Calculated properties

(110)-oriented CdCl₂ surface [P4₂/mnm] | HSE06, as a correction to r²SCAN+rVV10 | ionisation energy by HSE06: 8.89 eV | electron affinity by HSE06: 4.94 eV